Within DFT-LDA, Hf₇ZrSi₈ (space group Pmmm, No. 47) (remark: doubtful: it includes the strain energy of another functional's geometry) is found to have a ΔE_f of -0.5 eV per atom. Within GGA-PBE, GaScSi₂O₇ (space group C2, No. 5) (remark: doubtful: it includes the strain energy of another functional's geometry) is found to have a ΔE_f of -2.6 eV per atom. Within PET-MAD-S 1.6 (machine-learned potential), MgS₂ (space group R-3m, No. 166) (C2/m symmetry prior to optimization) is found to have a ΔE_f of -1.1 eV per atom. PbNiCo2O4 (space group P2/m) was studied in RPBE (remark: doubtful: it includes the strain energy of another functional's geometry), where its ΔE_f equals -0.6 eV per atom. Ni₃Mg₂P (space group R-3m, No. 166) was studied in PET-OMat-S (machine-learned potential), where its ΔE_f equals -0.5 eV per atom. Within GGA-PBEsol, RbLiMn3O6 (space group C2) is found to have a ΔE_f of -1.7 eV per atom. Hf2CrN3 (space group C2/m) (C2/m order) was studied in MACE-MPA-0 (machine-learned potential), where its ΔE_f equals -1.3 eV per atom. Al₂B₃N₄P (space group Imm2, No. 44) was studied in GGA-PBE, where its ΔE_f equals -0.8 eV per atom. ReTaS₂Se₂ (space group P3m1, No. 156) was studied in PET-OMAD-S (machine-learned potential) (remark: doubtful: it includes the strain energy of another functional's geometry), where its ΔE_f equals -0.6 eV per atom. La3Ni2 (space group R-3) was studied in GGA-PBEsol, where its ΔE_f equals -0.2 eV per atom. Within DFT-LDA, Mg₂Ba (space group P6₃/mmc, No. 194) is found to have a ΔE_f of -0.1 eV per atom. As measured, it has a formation enthalpy of -6.4 kJ/mol (Laves phase). Within DFT-LDA, MgSnP2 (space group R3m) is found to have a ΔE_f of -0.2 eV per atom. InSc₂YN₄ (space group R3m, No. 160) was studied in MACE-MPA-0+D3(BJ) (machine-learned potential), where its ΔE_f equals -1.5 eV per atom. Within GGA-PBEsol, LaSbTi₂O₆ (space group R3, No. 146) (remark: doubtful) is found to have a ΔE_f of -2.8 eV per atom. Within DFT-LDA, L10 FeNi is found to have a ΔE_f of 0.0 eV per atom. Within GGA-PBE, SiTa (space group I-4m2, No. 119) is found to have a ΔE_f of 0.1 eV per atom.